Simulation summary

With DFT-LDA, we obtain for Zn₂BiBr [P3m1, no. 156] a volume of 29.5 A^3/atom.

Calculations on ScInO₃ [R3c, no. 161] with SevenNet-l3i5 (machine-learned potential) yield a second-order elastic constant C44 of 66.21 GPa, a Poisson's ratio (Voigt–Reuss–Hill average) of 0.322, a longitudinal sound velocity v_l (polycrystalline) of 6.706 km s⁻¹, a shear sound speed (polycrystalline) of 3.433 km s⁻¹ and a θ_D^el of 492.0 K.

With PET-OMAD-S (machine-learned potential), we obtain for AlCNi₃ [Pm3̄m, no. 221] (uniaxially strained by +4.5% along [110], zero transverse strain) an energy relative to the unstrained structure of 18.46 meV per atom and an applied uniaxial stress (σ > 0 for tension) of 11.91 GPa.

Calculations on CaZrB₄C₄ [P4/m, no. 83] with MACE-MPA-0 (machine-learned potential) yield a min. optical phonon freq. at Γ (imag. as negative) of 127.2 1/cm.

Calculations on ordered Ga₀.₅Al₀.₅As [P4̄m2, no. 115] with GW (G0W0@PBE) yield a computed bandgap energy of 1.77 eV.

Calculations on InBN₂ [P3m1, no. 156] (under an applied pressure of 6 GPa) with GW (G0W0@PBE) yield a computed bandgap energy of 1.55 eV.

With DFT (PBE), we obtain for ReO3-type tungsten trioxide (remark: doubtful: it includes the strain energy of another functional's geometry) a formation energy per atom of -2.21 eV atom⁻¹. Experiment gives it a formation enthalpy of -843 kJ/mol, or -2.18 eV/atom (ReO3 type).

With PBEsol+D3(BJ), we obtain for Ga2BP3 [Imm2] (+3% biaxial strain in the (001) plane, other dimensions held) a hole effective mass (harmonic mean over directions) of 0.228 m_0.